Computed values

[hybrid DFT (HSE06)] CV2 in P-3m1, Ir substituting for vanadium, on 1 of 18 sublattice sites: substitution energy = 1.05 eV
[MACE-MPA-0 (machine-learned potential)] CaGa4O7 in C2/c, Ge substituting for O (site 1 of 4), 1 in 14: substitution energy = 6.89 eV
[DFT (LDA)] Sn2AgAs3 in Cc, Ge substituting for As (site 1 of 3), on 1 of 18 sublattice sites (remark: doubtful: it includes the strain energy of another functional's geometry): substitution energy = 0.38 eV
[hybrid DFT (HSE06)] GaTa2C MAX phase, Pd substituting for Ta, on 1 of 16 sublattice sites: substitution energy = 2.18 eV